DFT results

When a (010) film of CrRh2 (about 14 Å thick ({10-10} on the underlying hexagonal axes), with Ni for the outermost Rh) is calculated with DFT (PBEsol), the electronic density of states near the Fermi level (within about 0.2 eV) is 1.241 states/eV per atom and the near-EF spin polarization is -1.18 %. When an iridium dopant on a tin site (Ir_Sn) in 2H-stannic sulfide (site fraction 1/9) is calculated with HSE06 hybrid DFT (remark: doubtful: a missing or small moment may come from starting with too little spin, or none), the calculated maximum gap around the Fermi energy is 2.132 eV and the calculated E_LUMO − E_HOMO is 0.000 eV. When undoped SnS2 (berndtite, P-3m1) is measured, the band gap is 2.1 eV. When monoclinic YGaSc4Al4N10 (C2, monoclinic) is calculated with DFT-LDA, the calculated energy band gap is 0.90 eV. We ran r2SCAN meta-GGA on a tetragonal U2N2Te(101) slab (I4/mmm, tetragonal) (3.7 Å thick film) and found that its vacuum work function is 2.43 eV.